Computed values

C5H5ClIAs in P21/m by TASK (remark: doubtful) -> electron band mass 1.71 m_0
trigonal PbZn$_7$O$_8$ in #156, ε$_{biax}$ = +4.5% in the (0001) plane by DFT (LDA) -> theoretical energy gap 0.84 eV
trigonal Ti$_6$CO$_2$ in #162 by mBEEF -> average DOS within approximately ±0.2 eV of the Fermi level 0.747 states/eV per atom
tetragonal WNi$_4$ in #87, -1.2% strain applied along the [110] axis by DFT-r2SCAN -> theoretical energy gap 0.00 eV
orthorhombic TaTi$_3$C$_2$Ge$_2$ in #25, +1.6% strain applied along the [001] axis by DFT-r2SCAN (remark: doubtful: the average over energy may be far from the value at the Fermi level itself, and can even change the other way) -> average DOS within approximately ±0.2 eV of the Fermi level 0.525 states/eV per atom
trigonal Al$_6$N$_3$PAs$_2$ in #156 by PET-OMAD-S (machine-learned potential) -> G$_H$ 35.59 GPa, E$_{VRH}$ 95.86 GPa, stiffness matrix element C11 143.1 GPa, stiffness matrix element C12 75.77 GPa, stiffness matrix element C13 82.20 GPa, stiffness matrix element C33 179.8 GPa
tetragonal LaMn$_2$Al$_5$ in #139 by DFT-PBEsol -> average DOS within approximately ±0.4 eV of the Fermi level 0.630 states/eV per atom, maximum local spin moment 2.210 μB
orthorhombic ZrNbFe$_2$P$_2$ in #31, +4.5% shear, axes [001] and [010] by DFT-HSE06 -> E$_{strained}$ − E$_{unstrained}$ 13.64 meV per atom, shearing stress (τ) 7.475 GPa
MnP-type NiGe, -1.5% strain applied along the [001] axis by DFT (LDA) -> average DOS within approximately ±0.2 eV of the Fermi level 0.278 states/eV per atom
tetragonal Mn$_7$Pd$_9$ in #139 by PBEsol+DMFT (remark: not the ground state) -> long-time d-shell moment in the paramagnet (maximum over sites) 4.004 μB, maximum instantaneous local moment of a d shell 4.086 μB
triclinic Zn$_3$CdGa$_2$N$_2$O$_4$ in #1, ε = +1.5% along [100], all other strain components zero by DFT-r2SCAN -> theoretical energy gap 1.12 eV
Cu7Ag in Fm-3m, on the lattice of Pd7Ag by DFT (LDA) (remark: doubtful) -> G$_H$ 27.83 GPa, E$_{VRH}$ 69.91 GPa, stiffness matrix element C44 43.29 GPa, Poisson's ratio ν$_H$ in the Hill approximation 0.256, longitudinal sound speed in the polycrystalline material 3.253 km s⁻¹, transverse acoustic velocity v$_T$ in polycrystalline form 1.862 km s⁻¹
triclinic Ti$_3$Au$_3$Zn$_3$Al$_2$Ga in #2, P$\bar{1}$ ordering, 56% unlike pairs by DFT-r2SCAN -> average DOS within approximately ±0.4 eV of the Fermi level 0.550 states/eV per atom, energy measured from that of the P$\bar{1}$ ordering with an unlike-pair fraction of 67% -1.200 meV per atom
monoclinic Cd$_3$Mg$_3$S$_4$Se$_2$ in #12 by N12-SX -> theoretical energy gap 1.80 eV
monoclinic Fe$_5$Co$_2$Ni$_5$ in #12 by DFT-PBEsol -> a-axis lattice constant 10.54 Å, cell length b 3.545 Å, cell parameter along the c axis 7.712 Å, mass density 8.883 g/cm^3, mean NN distance 2.438 Å, conventional unit cell angle β 116.4 °
trigonal PdAs$_2$O$_6$ in #162, ε$_{biax}$ = +0.5% in the (10$\bar{1}$0) plane by DFT-r2SCAN -> average DOS within approximately ±0.2 eV of the Fermi level 0.444 states/eV per atom, E$_{strained}$ − E$_{unstrained}$ 0.286 meV per atom, average in-plane stress (tensile positive) 1.223 GPa